- Sc₄PSe₂S (P2/m, no. 10): r2SCAN meta-GGA enthalpy of formation -1.92 eV atom⁻¹
- Sc₆Ru₇Ga₁₆ (Fm3̄m, no. 225): r2SCAN meta-GGA enthalpy of formation -0.56 eV atom⁻¹
- HfFe₃Ge₂ (P6₃/mmc, no. 194): r2SCAN meta-GGA enthalpy of formation -0.24 eV atom⁻¹
- Ba₂RhPt₃As₄ (P4̄m2, no. 115): r2SCAN meta-GGA enthalpy of formation -0.84 eV atom⁻¹
- AuSb₅ (C2/m, no. 12): r2SCAN+rVV10 enthalpy of formation 0.02 eV atom⁻¹
- Ti₂RhIr (Cmmm, no. 65): r2SCAN meta-GGA enthalpy of formation -0.87 eV atom⁻¹
- C₈H₁₂N₆O₇ (P2₁, no. 4): r2SCAN+rVV10 enthalpy of formation -0.34 eV atom⁻¹
- Ca₆Pd₅Au (Immm, no. 71): r2SCAN meta-GGA enthalpy of formation -0.70 eV atom⁻¹
- Pt₅Cu₇ (C222, no. 21): r2SCAN meta-GGA enthalpy of formation -0.15 eV atom⁻¹
- Sr2Zn2In (C2/c): r2SCAN meta-GGA enthalpy of formation -0.37 eV atom⁻¹
- Cs₂Tl₂MgBr₆ (C2/m, no. 12): r2SCAN+rVV10 enthalpy of formation -1.50 eV atom⁻¹
- La₃Pd₂Au₄ (C2/m, no. 12): r2SCAN meta-GGA enthalpy of formation -0.87 eV atom⁻¹